First-principles data

Li4OsO5 (space group I4/m) by DFT-r2SCAN -> magnitude of the Os spin magnetic moment with spin-orbit coupling 0.68 μ_B
monoclinic Sr3Fe2IrO9 (space group C2/m, no. 12) by r2SCAN+U -> magnitude of the Fe spin magnetic moment with spin-orbit coupling 3.85 μ_B, magnitude of the Ir spin magnetic moment with spin-orbit coupling 1.05 μ_B
tetragonal CrPt9Ga2 (space group P4/mmm, no. 123) by DFT-r2SCAN -> magnitude of the Cr spin magnetic moment with spin-orbit coupling 3.06 μ_B, total spin magnetization with SOC 2.86 μB per formula unit
monoclinic AgCmS2 (space group P2_1/c, no. 14) by DFT-r2SCAN -> abs(m_s) on Cm (SOC) 6.55 μ_B
tetragonal HfFeGe (space group P4/nmm, no. 129) by DFT-r2SCAN -> magnitude of the Fe spin magnetic moment with spin-orbit coupling 2.72 μ_B, total spin magnetization with SOC 2.51 μB per formula unit
tetragonal NbV2Au2 (space group I4/mmm, no. 139) by DFT-r2SCAN -> magnitude of the V spin magnetic moment with spin-orbit coupling 1.83 μ_B
tetragonal Ni2RuPt (space group I-4m2, no. 119) by DFT-r2SCAN -> magnitude of the Ru spin magnetic moment with spin-orbit coupling 0.47 μ_B, total spin magnetization with SOC 1.30 μB per formula unit
hexagonal Ta2Mn3Si (space group P6_3/mmc, no. 194) by DFT-r2SCAN -> magnitude of the Mn spin magnetic moment with spin-orbit coupling 2.00 μ_B
monoclinic NaInPu2Cl8 (space group P2/m, no. 10) by r2SCAN+U -> magnitude of the Pu spin magnetic moment with spin-orbit coupling 4.53 μ_B
monoclinic HgIn2PaBr6 (space group C2, no. 5) by r2SCAN+rVV10 -> magnitude of the Pa spin magnetic moment with spin-orbit coupling 0.88 μ_B, total spin magnetization with SOC 0.93 μB per formula unit
monoclinic FePuF5 (space group C2/c, no. 15) by r2SCAN+U -> magnitude of the Fe spin magnetic moment with spin-orbit coupling 3.43 μ_B, magnitude of the Pu spin magnetic moment with spin-orbit coupling 4.22 μ_B
monoclinic K2TlUS4 (space group P2/m, no. 10) by r2SCAN+rVV10 -> magnitude of the U spin magnetic moment with spin-orbit coupling 1.08 μ_B
K2InNpBr6 (space group P21/c) by r2SCAN+U -> magnitude of the Np spin magnetic moment with spin-orbit coupling 3.65 μ_B, total spin magnetization with SOC 3.88 μB per formula unit
orthorhombic CrPd4Pt3 (space group Immm, no. 71) by DFT-r2SCAN -> magnitude of the Cr spin magnetic moment with spin-orbit coupling 3.12 μ_B
monoclinic Rb2MgU2Te6 (space group C2/m, no. 12) by r2SCAN+rVV10 -> magnitude of the U spin magnetic moment with spin-orbit coupling 2.06 μ_B
YbIn2O(BO3)2 (space group C2) by DFT-r2SCAN -> magnitude of the Yb spin magnetic moment with spin-orbit coupling 0.29 μ_B, total spin magnetization with SOC 0.28 μB per formula unit
hexagonal Sc6FeBi2 (space group P-62m, no. 189) by DFT-r2SCAN -> magnitude of the Fe spin magnetic moment with spin-orbit coupling 2.41 μ_B, total spin magnetization with SOC 0.78 μB per formula unit
rhombohedral Rb4U3PuTe8 (space group R-3m, no. 166) by r2SCAN+rVV10 -> magnitude of the U spin magnetic moment with spin-orbit coupling 2.63 μ_B, magnitude of the Pu spin magnetic moment with spin-orbit coupling 4.94 μ_B, total spin magnetization with SOC 13.54 μB per formula unit
monoclinic CsPuGeTe3 (space group P2_1/m, no. 11) by r2SCAN+rVV10 -> magnitude of the Pu spin magnetic moment with spin-orbit coupling 4.78 μ_B, total spin magnetization with SOC 4.87 μB per formula unit
Cs2ReCl4F2 (space group C2/m) by r2SCAN+rVV10 -> magnitude of the Re spin magnetic moment with spin-orbit coupling 1.34 μ_B
Tl2InUTe4 (space group P2/m) by r2SCAN+rVV10 -> magnitude of the U spin magnetic moment with spin-orbit coupling 2.34 μ_B
monoclinic Na3LaPu2Te6 (space group C2/m, no. 12) by r2SCAN+rVV10 -> magnitude of the Pu spin magnetic moment with spin-orbit coupling 4.79 μ_B, total spin magnetization with SOC 9.74 μB per formula unit
tetragonal Ti4MnBi2 (space group I4/mcm, no. 140) by DFT-r2SCAN -> magnitude of the Ti spin magnetic moment with spin-orbit coupling 0.63 μ_B, magnitude of the Mn spin magnetic moment with spin-orbit coupling 2.33 μ_B, total spin magnetization with SOC 0.99 μB per formula unit
cubic Ba2TaMoO6 (space group Fm-3m, no. 225) by r2SCAN+U -> magnitude of the Mo spin magnetic moment with spin-orbit coupling 1.68 μ_B